When a-HfO2/a-InGa3Zn2O8 interface with a nearby oxygen vacancy (0.7 Å into the amorphous InGa3Zn2O8 from interface 1, at a site bonded to 1 Ga + 1 Hf + 1 Zn) is calculated with HISS (remark: one site in one model; the glass itself may hold the carrier; a nearby site is lower; a lower state of another sort isn't counted; not converged with the cell's size; a lower structure may be missing; the same calculation in HSE06 missed its lab check), the (+2/0) charge transition level above the VBM of amorphous InGa3Zn2O8 is 3.67 eV.

We ran HISS on an O vacancy near the interface of amorphous Al2O3 on amorphous InGa3Zn2O8 (3.2 Å into the amorphous Al2O3 from interface 1, at a site bonded to 4 Al) (remark: one site in one model; one charge is only metastable; a lower structure may be missing; the same calculation in HSE06 missed its lab check) and found that its (+2/+1) charge transition level above the VBM of amorphous InGa3Zn2O8 is 4.88 eV and its (+2/0) charge transition level above the VBM of amorphous InGa3Zn2O8 is 4.71 eV.